Computed values

TaSe₂ (Fmm2, no. 42) (+2% biaxial strain in the (010) plane) was studied in rVV10, where its electronic DOS in a window of about ±0.2 eV centered on the Fermi energy equals 0.902 states/eV per atom, its average electron speed at the Fermi level equals 2.403 10⁵ m/s, its energy difference ΔE with respect to the unstrained lattice equals 10.69 meV atom⁻¹ and its average in-plane normal stress (+ tensile, − compressive) equals 3.558 GPa.

Within LDA, Zr₂HfSe₆ (P3̄1c, no. 163) (+2% biaxial strain in the (0001) plane, other dimensions held) is found to have a theoretical band gap of 0.4 eV.

Within r2SCAN, Zn₂Ba₂PAsO (Cm, no. 8) is found to have an effective mass of electrons of 0.31 mₑ.

AlNaSe₂ (I4̄2d, no. 122) was studied in r2SCAN+D3(BJ), where its harmonic mean of the directional hole effective masses equals 0.651 mₑ.